Calculated properties

Task: estimate the PBEsol result for the (001) surface of V4GaS8 (F-43m) (9.6 Å film).
Answer: work function Φ 5.24 eV

Q: What does PBE give for Mn replacing Ru (Mn$_{Ru}$) in RuS$_2$ (ruthenium sulfide) (Pnnm, #58) (on 1 of 8 sublattice sites)?
A: The total spin moment m$_s$ of the cell is 1 Bohr magnetons and the maximum atom-resolved spin moment is 1.114 Bohr magnetons.